Calculated properties

HISS predicts that interstitial oxygen in amorphous indium gallium zinc oxide (In:Ga:Zn = 3:2:1) (at a site where it rests at charge 0 as a peroxide ion, with O bonded to In at 2.28 Å, In at 2.43 Å, In at 2.49 Å, and O bonded to In at 2.14 Å, In at 2.20 Å, In at 2.43 Å, Fermi level at the conduction band minimum, against ½O2) (remark: a learned potential made the glass; not checked against measurements, and a related check on crystals missed; one site in one model) has an E_f (q = 0) of 1.28 eV and an E_f (q = -2) of -2.51 eV.
optB88-vdW//rev-vdW-DF2 predicts that the reaction Rh(CH2CHCHCH2)(Cp)* → Rh(CH2CHCCH2)(Cp)* + H* on Rh(111) precovered with 12.7 H per nm² (periodic surface cell of 1.57 square nanometres) (remark: the same calculation in rev-vdW-DF2 missed its lab check on clean surfaces' barriers; the barrier may be too high, as the path starts above the reactants' lowest state; it binds differently on the clean surface) has a change in apparent activation energy relative to the clean surface, both measured from the gas phase of 1.78 eV.
DFT-HSE06 predicts that a Si vacancy near the interface of SiO2 on 4H-SiC(11-20) (6.8 Å into the 4H-SiC from interface 1, at a site bonded to 4 C) (remark: one site in one model) has a spin-only total magnetic moment of the supercell, charge state -1 of 3 μB, a shortest C–C internuclear distance across the vacancy with defect charge q = -1 of 3.31 Å and a largest Hirshfeld-projected spin on any one atom, an C atom, charge state -1 of 0.49 μB.
r²SCAN+rVV10 predicts that Sb_5/β-Si3N4(10-10), NH2 density 4.5 nm⁻², NH density 4.5 nm⁻² (minimum-energy configuration found, non-reacted with the surface) (remark: this method missed its lab check) has a per-atom dissociation energy of the supported cluster into isolated adatoms of 1.87 eV, a single-atom removal energy, referenced to an isolated adatom on the surface of 1.22 eV, a binding energy per atom relative to free atoms (positive = bound) of 2.28 eV and a dissociation energy into adsorbed 3-atom and 2-atom clusters of 1.37 eV.
DFT-HSE06 predicts that the Zn_Ga–Si_Ga pair in InGaZnO4 in P2/m, #10 (cation-ordered cell, M = 1 μB at charge +1, M = 0 μB at charge 0) (remark: such barriers missed their lab check, and real ones can be far lower) has a classical barrier for electron capture at charge state +1 (configuration-coordinate diagram) of 0.46 eV.
rev-vdW-DF2//r²SCAN+rVV10 gives the reaction H2O(g) → O(surface) + H2(g) on O-adsorbed Ag(100) (θ = 3.0 O/nm², initially adsorbate-free surface) (in-plane supercell area: 1.33 nm2) (remark: r2SCAN+rVV10 missed its lab check) an avg. reaction energy, zero to current coverage of 1.60 eV.
DFT-PBEsol gives perovskite-type SrZrO3 with 1 Zr and 1 vacancy, both on the Sr sublattice, per 8 formula units (lowest-energy atomic arrangement found, Pmm2 after optimization at zero stress) (remark: not checked against measurements) a calculated band gap Eg of 3.6 eV.
DFT-r2SCAN predicts that Cl diffusion along the coincidence interface of Mo(110) with bcc Ta(110) (heterointerface cell of 9:8 surface cells at 19.5°, Ta lattice strained to fit by 1.1% and 1.1%) (remark: this method missed its lab check; an idealized interface; an atom of the conductor has entered the other material) has an energy difference between substitutional Cl and the most stable state of Cl there of 0.00 eV.